Mg3HfAu4 (P4/mmm)
functional: r²SCAN
lattice constant a: 3.244 Å
lattice constant c: 13.67 Å

MoN (P3m1, no. 156), substitutional gallium on the molybdenum site, 1 in 18
functional: r²SCAN
lattice constant a: 2.862 Å
lattice constant c: 2.842 Å
mean distance from the doped site to its 6 nearest neighbours: 2.214 Å
change in volume per atom: 0.043 %